Computed values

ScHfNb in P4/nmm, #129 by DFT-r2SCAN (remark: metallic, and in good metals electrons carry most of the heat) -> ratio of bulk modulus to shear modulus 2.20, longitudinal acoustic velocity 4.26 km s⁻¹, transverse elastic wave velocity v_t 2.27 km s⁻¹, Debye velocity 2.53 km s⁻¹, T_Debye 270 K, minimal lattice thermal conductivity (k_min) 0.63 W/mK
Ca₂Cu₂Al in C2/c, #15 by DFT-r2SCAN (remark: metallic, and in good metals electrons carry most of the heat) -> ratio of bulk modulus to shear modulus 2.22, longitudinal acoustic velocity 4.79 km s⁻¹, transverse elastic wave velocity v_t 2.54 km s⁻¹, Debye velocity 2.84 km s⁻¹, T_Debye 306 K, minimal lattice thermal conductivity (k_min) 0.72 W/mK